Simulation summary

Crystal & Symmetry & Case & Theory & E$_f$ [eV] \\
\hline
Sc5Al2N7 & C2/m & neutral Al-on-Sc antisite (site 3 of 3), 42-atom cell, from the pure elements & PBEsol & 1.82 \\